Calculated properties

When gaseous AlH(tBu)⁺ (singlet, cation of: (tert-butyl)hydridoaluminium) is calculated with ωB97X-D3(BJ), the zero-point energy is 3.469 eV.
We ran ωB97X-D3(BJ) on gaseous MoCpBr2⁻ (triplet, anion of: dibromo(cyclopentadienyl)molybdenum) and found that its zero-point energy is 2.310 eV.
We ran ωB97X-D3(BJ) on gaseous MoO2Cl(NEtMe)⁻ (doublet, anion of: chloro(ethylmethylamido)dioxomolybdenum) and found that its zero-point energy is 3.195 eV.
We ran ωB97X-D3(BJ) on gaseous Zr(OH)3 (name: trihydroxozirconium) and found that its zero-point energy is 1.009 eV, its lowest harmonic wavenumber is 66 cm-1 and its highest harmonic wavenumber is 4021 cm-1.